Computed values

Q: What does DFT-PBEsol give for the GeP$_3$(10$\bar{1}$1) surface (R$\bar{3}$m) (10.3 Å film)?
A: The surface energy γ is 0.6 J/m^2.

Task: estimate the DFT (r2SCAN) result for an isolated sheet of VF$_4$.
Answer: maximum local spin moment 0.993 μB